{"compound": "tetragonal Ge2Si", "space_group": "I-4m2", "system": "+4.5% shear deformation between [001] and [110]", "method": "PBEsol on HSE06 bands + spin-orbit coupling", "direction-averaged hole drift mobility at 300 K [cm2/V·s]": 4248}